molybdenum mononitride (MoN) (space group P6<sub>3</sub>/mmc), (10-11) surface plane, half a plane of Mo termination above Mo and N by r2SCAN → γ<sub>surf</sub> 2.14 J/m²
olivine cobalt orthosilicate, (100) surface plane, Co termination above 2 O by r2SCAN+U → γ<sub>surf</sub> 0.93 J/m²